When Ba2BiVN4 (space group P4mm) is calculated with DFT (PBEsol), the energy of formation is -0.51 eV/atom.